Simulation summary

scalar-relativistic r²SCAN gives the isolated neutral B–Os diatomic system (lowest electronic state found, unrestricted calculation) a 2M_S at R = 1.1 Å of 1, a 2M_S at R = 1.2 Å of 1, a 2M_S at R = 1.3 Å of 1 and a 2M_S at R = 1.5 Å of 3.